Calculated properties

At the PET-OMat-S (machine-learned potential) level, MnCo5Ga2 (I4/mmm) shows a ΔHf of -0.12 eV atom⁻¹. According to PBEsol, Ni5Si (Pmmn) has a ΔHf of -0.33 eV atom⁻¹. At the LDA level, Sc2AsO (R-3m) (remark: doubtful: it includes the strain energy of another functional's geometry) shows a ΔHf of -2.20 eV atom⁻¹. According to BEEF-vdW, Ru3Pd4 (C2/m) has a ΔHf of 0.15 eV atom⁻¹. According to PET-OMAD-S (machine-learned potential), Hf4NbC2N3 (I4mm) has a ΔHf of -1.52 eV atom⁻¹. At the r2SCAN level, Cs2SnPbSe6 (P1) shows a ΔHf of -0.73 eV atom⁻¹. At the rVV10 level, a two-dimensional (2D) nanosheet of CaMgSbI (R-3m) (layer number N = 1) shows a ΔHf of -1.15 eV atom⁻¹. According to r2SCAN, Tm2Ni2Al (Immm) (remark: doubtful) has a ΔHf of -0.48 eV atom⁻¹.